ZnAs₂O₄ [P4₂/mbc] by r2SCAN -> B/G ratio 2.38, speed of sound (longitudinal) 4.44 km/s, transverse wave speed c_T 2.30 km/s, Debye sound velocity v_D 2.58 km/s, T_Debye 316 K, glass limit of κ_lat 0.86 W/mK
Ti-Ag-Au compound TiAgAu₄ [Pmmm] by r2SCAN -> d_NN(Ti–Au) 2.82 Å, closest Au–Au contact distance 2.84 Å, d_NN(Ag–Au) 2.88 Å
sodium zinc oxide (Na₁₁Zn₂O₈) [Pmm2] by r2SCAN -> magnetization M 0.05 Bohr magnetons per atom
vanadium sulfide (VS₂) [C2/m] by r²SCAN+rVV10 -> m(V) 1.03 μ_B